pre-reaction complex of the gas-phase protolysis WOCl<sub>4</sub> + CH<sub>3</sub>CH<sub>2</sub>OH → WO(CH<sub>3</sub>CH<sub>2</sub>O)Cl<sub>3</sub> + HCl, singlet state
functional: ωB97X-D3(BJ)
H–Cl separation for the bond created by the reaction: 2.66 Å
hydrogen-chlorine bond order from Mayer analysis for the bond that the reaction forms: 0.00

gas-phase TS for protolytic formation of SiHCl<sub>2</sub>SCH<sub>3</sub> from SiHCl<sub>3</sub> and CH<sub>3</sub>SH with release of HCl, reaction path with spin multiplicity 1
functional: ωB97X-D3(BJ)
d(H–Cl) of the forming bond: 1.77 Å
H–Cl Mayer bond order (forming bond): 0.29